gaseous PH2Me, name: methylphosphine
functional: r2SCAN-D4//ωB97X-D3(BJ)
remark: this method's mean absolute error is over its lab check's limit
VIE: 9.46 eV

gaseous SiCl2(OEt), name: dichloro(ethoxo)silicon
functional: CCSD(T)//ωB97X-D3(BJ)
remark: not checked against measurements
VIE: 8.47 eV
adiabatic ionisation potential (AIP): 7.10 eV
electron affinity (vertical): 1.36 eV
adiabatic electron affinity EA_ad: 2.57 eV
E(neutral) − E(anion) at the anion's equilibrium geometry: 3.55 eV

gaseous RhO3, name: rhodium trioxide
functional: r2SCAN-D4//ωB97X-D3(BJ)
remark: not checked against measurements
VIE: 11.23 eV

gaseous GaOF, name: fluorooxogallium
functional: CCSD(T)//ωB97X-D3(BJ)
remark: not checked against measurements
VIE: 10.98 eV
adiabatic ionisation potential (AIP): 10.74 eV
electron affinity (vertical): 0.89 eV
adiabatic electron affinity EA_ad: 1.67 eV
E(neutral) − E(anion) at the anion's equilibrium geometry: 2.61 eV